DFT results

ordered Hf0.5Zr0.5O2 (space group Pc), Mg_Hf-W_Hf pair, polar orthorhombic phase, Hf and Zr in alternate (001) planes, charge -2, spin 1, about C1 symmetry, nucleus: W with 7 O at 2.02 to 2.29 Å, part of the defect and with the most spin
functional: PBEsol on HSE06 geometries
remark: transition-metal guests' couplings missed their lab check; much of the isotropic part may be the PAW potential's error; the PAW potential made test molecules' isotropic parts too large; the orbital term is left out, and may be large; the isotropic part lacks core polarization
¹⁸³W isotropic hyperfine coupling constant: -111 MHz

tetragonal SrTiO3 (space group I4/mcm), W_Ti center, charge +1, spin 1/2, about C1 symmetry, nucleus: W with 6 O at 1.88 to 1.97 Å, part of the defect and with the most spin
functional: PBEsol on HSE06 geometries
remark: transition-metal guests' couplings missed their lab check; much of the isotropic part may be the PAW potential's error; the PAW potential made test molecules' isotropic parts too large; some of the distortion may be the host's own; the orbital term is left out, and may be large; the isotropic part lacks core polarization
¹⁸³W isotropic hyperfine coupling constant: -38.5 MHz

InGaZnO4 (space group P2/m), W on In's site next to Zn on Ga's site, Ga and Zn ordered in rows, charge +1, spin 1/2, on the In site with 6 O at a mean 2.19 Å, about C1 symmetry, nucleus: W with 6 O at 1.87 to 2.07 Å, part of the defect and with the most spin
functional: HSE06
remark: transition-metal guests' couplings missed their lab check; much of the isotropic part may be the PAW potential's error; the PAW potential made test molecules' isotropic parts too large; the orbital term is left out, and may be large; the isotropic part lacks core polarization; in a test radical the isotropic part was over 25% off the all-electron value
¹⁸³W isotropic hyperfine coupling constant: -122 MHz

Ga1 N1, W_Ga center, charge +1, spin 1, about C3v symmetry, nucleus: W with 4 N at 1.98 to 2.03 Å, part of the defect and with the most spin
functional: DD-PBE0 on HSE06 geometries
remark: transition-metal guests' couplings missed their lab check; much of the isotropic part may be the PAW potential's error; the PAW potential made test molecules' isotropic parts too large; the orbital term is left out, and may be large; the isotropic part lacks core polarization
¹⁸³W isotropic hyperfine coupling constant: -134 MHz